| Compound | Space group | System | Theory | Remark | Surface energy [J/m²] |
|---|---|---|---|---|---|
| (100) RuNiSi2 surface | Pmn2_1 | 4.5 Å thick film | PET-OMat-S (machine-learned potential) | - | 1.85 |
| (100) Ni2Cu5 surface | C2/m | 4.1 Å thick film | DFT-PBE | doubtful: it includes the strain energy of another functional's geometry | 2.15 |
| PtNiGe2 | Pmc21 | (010) surface, 12.1 Å film | PET-OMat-S (machine-learned potential) | - | 1.45 |
| (10-10) LuSc2N3 surface | P-3m1 | 5.6 Å thick film | MACE-MPA-0 (machine-learned potential) | - | 2.50 |